Simulation summary

Compound  System  Method  Remark  Hf 4f7/2 XPS peak position on a binding-energy scale zeroed at the adsorbate-free surface's vacuum level and calibrated with one measured line [eV]
clean m-HfO2(-111)  surface Hf atom (bonded to 6 O, and to F of the adsorbate; 1.3 Å below the adsorbate-free surface's top heavy atom) beside reacted HF (split into F (on Hf) and H (on O)), at a coverage of 0.76/nm²  HSE06 ΔSCF on r²SCAN+rVV10 geometries  its lab check passed, but had no case like this; its calibration, in a metal, may not carry over; other products may be lower; less sure for a transition metal in a compound  21.51